| formula | symmetry | functional | remark | formation enthalpy [eV/atom] |
|---|---|---|---|---|
| monoclinic SnIn₂Se₃ | P2₁/m | PET-OMat-S (machine-learned potential) | - | -0.41 |
| SnPbSi8Ge8C2 | P1 | hybrid DFT (HSE06) | - | 0.27 |
| rhombohedral Ag₃Rb₂CsSb₂ | R3̄m | DFT-PBEsol | - | -0.32 |
| hexagonal Al₃Cu₂IrY₃ | P6̄2m | hybrid DFT (HSE06) | doubtful: it includes the strain energy of another functional's geometry | -0.67 |
| HgZn3Se3Te | Pm | PET-MAD-S 1.6 (machine-learned potential) | - | -0.63 |
| Co3Pt4Ni | I4/mmm | MACE-MPA-0 (machine-learned potential) | - | -0.09 |
| tetragonal Sn₃ZrO₈ | I4̄2m | MACE-MPA-0 (machine-learned potential) | - | -2.12 |
| tetragonal Sn₄Rh | I4₁/acd | r²SCAN+D3(BJ)-ATM | - | -0.24 |
| tetragonal Bi₃Ca₄SbSe₈F₄ | I4mm | rev-vdW-DF2 | - | -1.77 |
| hexagonal RhLa₂As₂ | P6₃/mmc | r²SCAN+rVV10 | - | -1.46 |
| rhombohedral Y₅P₄Sb | R3̄m | PET-OMat-S (machine-learned potential) | - | -1.55 |
| monoclinic GaInAg₂Au₈ | C2/m | PET-MAD-S 1.6 (machine-learned potential) | - | -0.06 |
| tetragonal Pd₃NbZr₄ | P4/mmm | SG4 | doubtful: it includes the strain energy of another functional's geometry | -0.43 |
| rhombohedral Te₂As₂Se | R3̄m | rVV10 | - | -0.05 |
| monoclinic TaS₅ | P2₁/m | MACE-MPA-0 (machine-learned potential) | doubtful: it includes the strain energy of another functional's geometry | -0.47 |
| cubic MnTl₂Br₆ | Fm3̄m | DFT-PBEsol | - | -0.84 |